First-principles data

crystal & space group & experimental value & method & remark & result \\
\hline
CsRa₂Cr₂F₁₁ (cesium radium chromium fluoride) & I4/mmm & - & r2SCAN+U & - & volume 18.1 Å³/atom \\
LiBaAgAs₂ (lithium barium silver arsenide) & I4̄m2 & - & r2SCAN meta-GGA & - & mean Bader charge (Li) 0.87 e; mean Bader charge (Ba) 1.33 e; mean Bader charge (Ag) -0.14 e; mean Bader charge (As) -1.03 e \\
Cs2Cd3Te4 & Ibam & Cs2Cd3Te4 (phase not stated): density = 5.54 g/cm³ & r2SCAN+rVV10 & - & shear modulus 10.3 GPa; Young's modulus 26.4 GPa; Poisson ratio 0.28; density 5.42 g/cm³; hydrostatic bulk modulus 20.2 GPa; universal anisotropy index 0.16 \\
C₂₀H₁₀ClFN₂O & P1̄ & - & r2SCAN+rVV10 & - & electrons per atom (filled shells, N 2p) 3.4; band centre from the valence band top (filled shells, N 2p) -4.73 eV; electrons per atom (filled shells, Cl 3p) 5.1; band centre from the valence band top (filled shells, Cl 3p) -3.80 eV; electrons per atom (filled shells, F 2p) 5.2; band centre from the valence band top (filled shells, F 2p) -6.27 eV \\
LaMg₂Ir₂ intermetallic & I4/mmm & - & r2SCAN meta-GGA & - & quadrupole coupling size (Mg) 1.14 MHz; highest NQR line (Mg) 0.341 MHz \\
MoRh₂Pt intermetallic & Ama2 & - & r2SCAN meta-GGA & - & nearest neighbours (Mo–Rh) 2.70 Å; nearest neighbours (Rh–Pt) 2.70 Å; nearest neighbours (Rh–Rh) 2.70 Å \\
fluornatrocoulsellite (Na₃CaMg₃AlF₁₄) & - & - & r2SCAN meta-GGA & - & field gradient Vzz (Al) 0.069 ×10²¹ V/m²; field gradient's asymmetry (Al) 0.00; quadrupole coupling size (Al) 0.246 MHz; highest NQR line (Al) 0.074 MHz \\
Tl₃SmBi₂Se₆ (thallium samarium bismuth selenide) & C2/m & - & r2SCAN+rVV10 shifted to the HSE06 gap & 4f levels left out & computed onset above band gap 0.65 eV; onset of direct absorption at 10 per μm 2.17 eV; direct absorption at 589 nm 7.8 per μm; efficiency of an ideal solar cell 0.5 μm thick by direct absorption 15.0 % \\
FePt3Cu2 & Cmmm & - & r2SCAN meta-GGA & - & largest spin moment within a sphere 3.47 μB \\
C8H5BrCl3N3 & P21/m & - & HSE06 hybrid DFT & - & computed band gap 3.18 eV \\
Sr₃Pd₄Zn₂ intermetallic & C2/m & - & r2SCAN meta-GGA & - & interband ε2 (0.5 eV) 44; interband ε2 (0.75 eV) 27; interband ε2 (1 eV) 17; interband ε2 (1.25 eV) 15; interband ε2 (1.5 eV) 14; interband ε2 (2 eV) 14 \\
K2PaU2S6 & C2/m & - & r2SCAN+rVV10 & - & magnetisation 0.26 T \\